DFT results

Within DFT-r2SCAN, Ba2Au3Sn (space group Imm2) is found to have an absorption cross section per particle volume (C_abs/V) for a small sphere immersed in water, 400 to 700 nm of 26 μm²/μm³ and an absorption cross section per particle volume (C_abs/V) for a small sphere immersed in water, 700 to 1350 nm of 8.7 μm²/μm³. Within DFT-r2SCAN, Al₄PtIrBa₂ (space group Amm2) is found to have an absorption cross section per particle volume (C_abs/V) for a small sphere immersed in water, 400 to 700 nm of 26 μm²/μm³ and an absorption cross section per particle volume (C_abs/V) for a small sphere immersed in water, 700 to 1350 nm of 7.1 μm²/μm³.